Simulation summary

At the r2SCAN molecular dynamics level, one impact of a neutral 50 eV Ar atom on rearranged amorphous Si3N4 with F and NH (target at 0 K, bombarded at normal incidence, line of incidence 0.33 Å from H (1.0 Å below the surface) and 0.78 Å from N (1.8 Å below), depth zero at the highest host atom, negative on the vacuum side) (remark: one trajectory, not a mean; a learned potential made the glass) shows a distance from the projectile to its nearest atom (at 0.8 fs) of 2.97 Å, a distance from the projectile to its nearest atom (at 5 fs) of 2.33 Å, a distance from the projectile to its nearest atom (at 9.2 fs) of 1.71 Å, a distance from the projectile to its nearest atom (at 13.5 fs) of 1.31 Å, a distance from the projectile to its nearest atom (at 16.9 fs) of 1.52 Å and a distance from the projectile to its nearest atom (at 18.4 fs) of 1.68 Å.